compound	system	functional	remark	free-surface segregation energy from a substitutional site in bulk Ta (negative if bound) (solute left where the cleavage finds it) [eV]
bcc Ta Σ5 (310)[001] symmetrical tilt grain boundary with Si impurity	one solute atom per 1.04 nm²	r2SCAN meta-GGA	not checked against measurements; the host has moments that may be an artifact; the cut leaves faces that lie above the crystal's plain ones	-1.83